First-principles data

compound; space group; case; theory; remark; result
Cu2In2Se3S; C2, no. 5; F replacing Se (FSe), 2a site (0, 0.77, 0), most favorable growth conditions for the defect; r2SCAN with HSE06 band edges; -; formation energy with Fermi level in mid gap 0.94 eV
Mn3Au11; C2/m, no. 12; (20-1) facet, outermost layer a half layer of Au, subsurface a half layer of Au, a half layer of Au, Au, Au and Mn; DFT-r2SCAN; -; surface energy 1.20 J/m²
α-quartz SiO2; -; Mg replacing Si next to Mg replacing Si (MgSi–MgSi); PBE0; Mg_Si–Mg_Si can rearrange into a lower defect; binding energy (positive if they attract) (Mg_Si(-1) + Mg_Si(-1) → Mg_Si–Mg_Si(-2)) 1.20 eV
CoGa2F9; C2/m, no. 12; (110) facet, outermost layer a half layer of F, subsurface GaF, from the bulk band edges; DFT-HSE06; -; ionization energy 12.27 eV
AgAl3As2Te2; P-4m2; Ag vacancy, in the growth that favours it most; r2SCAN+rVV10 with HSE06 band edges; -; formation energy with Fermi level in mid gap -0.49 eV
Sr3SnAs4; Pnma, no. 62; missing Sn atom (VSn); r2SCAN+rVV10 with HSE06 band edges; further charges may be stable; "transition level above valence band (+2/0) 0.05 eV; transition level below conduction band (+2/0) 1.10 eV; transition level above valence band (0/-2) 0.80 eV; transition level below conduction band (0/-2) 0.34 eV"
PdAu2F8; P21/c, no. 14; (10-1) facet, outermost layer F, subsurface AuF2 (out of AuF3), F (out of AuF3) and Pd, from the bulk band edges; DFT-HSE06; -; ionization energy 9.30 eV
CuB2S4O16; P-1, no. 2; (100) facet, outermost layer O, subsurface O, from the bulk band edges; DFT-r2SCAN; -; electron affinity 7.19 eV
NiSi64; P-43m, no. 215; (111) facet, outermost layer Ni, subsurface 16 Si, from the bulk band edges; DFT-r2SCAN; -; electron affinity 4.57 eV
takedaite (Ca3(BO3)2); -; (10-11) facet, outermost layer O, subsurface CaBO, from the bulk band edges; DFT-r2SCAN; -; ionization energy 4.04 eV
As2SO6; P21212, no. 18; interstitial Cu atom (Cu_i), under the most favorable growth conditions for the defect; r2SCAN+rVV10 with HSE06 band edges; -; "formation energy with Fermi level at valence band top (charge +3) -1.54 eV; formation energy with Fermi level at valence band top (charge +2) -2.14 eV; formation energy with Fermi level at valence band top (charge +1) -0.84 eV; formation energy with Fermi level at valence band top (charge 0) 2.37 eV; formation energy with Fermi level at valence band top (charge -1) 5.85 eV"
SrGa2(P2O7)2; P-1; (001) surface, ending in half a plane of Ga over O; DFT-r2SCAN; -; "filled surface states above valence top 0.52 eV; empty surface states below conduction bottom 1.46 eV; tensile surface stress averaged over directions -0.7 N/m"
monoclinic HfO2; -; Lu replacing Hf (LuHf); DFT-HSE06; -; "net spin moment (charge +1) 2 μB; net spin moment (charge 0) 1 μB; net spin moment (charge -1) 0 μB"
Sc0.5Ti0.5Te; P63/mmc, no. 194; chemically disordered alloy; r2SCAN+rVV10; -; mean sizes of spin moments in atomic spheres (Ti) 1.41 μB
Na2Cu2ZrS4; C2/m, no. 12; -; r2SCAN with HSE06 band edges; only lower bounds; "p type limit above valence band -0.51 eV; n type limit below conduction band -0.01 eV"
Sr2MnMoO6; P21/c; (10-1) surface, ending in O over O and O; r2SCAN+U; -; calculated gap at face 0.97 eV
ordered Mg0.25Cd0.75O; Pmmm, no. 47; missing Cd atom (VCd), Wyckoff 1c, x = 0, y = 0, z = 0.5; DFT-HSE06; further charges may be stable; "transition level above valence band (+2/-2) 0.10 eV; transition level below conduction band (+2/-2) 1.19 eV"
Sr6TiO8; Fm-3m, no. 225; F replacing O (FO), Wyckoff site 24e at 0.2, 0, 0, growth conditions giving the lowest defect formation energy; r2SCAN with HSE06 band edges; "further charges may be stable; Its formation energy is below zero at every Fermi level, so either the crystal takes up this defect in bulk, or a competing phase that would limit it isn't listed"; "formation energy with Fermi level at valence band top (charge +1) -3.85 eV; formation energy with Fermi level at valence band top (charge 0) -0.15 eV"
NbPSe; Immm, no. 71; (011) facet, outermost layer Se, subsurface P; DFT-r2SCAN; -; tensile surface stress averaged over directions 3.2 N/m
L12 YPd3; Pm-3m; (111) surface, ending in YPd3 over YPd3; DFT-r2SCAN; -; tensile surface stress averaged over directions 1.4 N/m
ZrSi2-type HfSi2; -; dilute As dopant; DFT-r2SCAN; it replaces Si; "heat of solution at saturation 0.86 eV; change of volume 3.7 Å³ per solute atom"
SrBi2SnS6; R3; (10-11) surface, ending in half a plane of S over Sn and, on the other side, ending in half a plane of S over Bi, S and S; r2SCAN+rVV10; -; "mean surface energy 0.62 J/m²; mean tensile surface stress averaged over directions 0.2 N/m"
InSbS; Cm, no. 8; (010) facet, outermost layer InSbS, subsurface InSbS, from the bulk band edges; DFT-HSE06; -; ionization energy 5.23 eV
MnRhGe; Ima2, no. 46; (101) facet, outermost layer 2 Ge, subsurface Mn; DFT-r2SCAN; -; work function 4.44 eV